Calculated properties

[DD-PBE0 on HSE06 geometries] Si, Zr_i center, charge +1, spin 3/2, about Td symmetry, nucleus: Si with 4 Si at 2.32 to 2.47 Å and 1 Zr at 2.53 Å, 2.53 Å from the atom with the most spin, mean of 4 alike (remark: the isotropic part lacks core polarization): isotropic ²⁹Si hyperfine parameter A_iso = -6.16 MHz, ²⁹Si anisotropic HFCC A_aniso (A∥ = A_iso + 2A_aniso) = -0.55 MHz